Computed values

## NaAgAl2S4 (sodium silver aluminum sulfide) (I-4, No. 82), +1% biaxial strain in the (001) plane
N12 results
calculated band gap: 2.7 eV

## In3GaPAs3 (P3m1)
r2SCAN results
a-axis lattice constant: 4.195 Å
c: 13.84 Å
density: 5.274 g/cm3
nearest-neighbor distance averaged over all atoms: 2.545 Å

## RbKPdBr3Cl (Pm)
PBEsol results
volume: 33 Å^3/atom

## InGaAlP3 (P3m1)
PET-OMAD-S (machine-learned potential) results
volume: 22 Å^3/atom